Calculated properties

| Formula | Symmetry | Functional | Result |
|---|---|---|---|
| Al2Cd4Y3 | C2/m, #12 | HISS | atomic volume 23.5 Å³ per atom |
| AsSc3Te4Zn | P1, #1 | PET-OMAD-S (machine-learned potential) | lowest q = 0 optical phonon frequency ν_opt (minus sign if imaginary) 26.69 cm^-1 |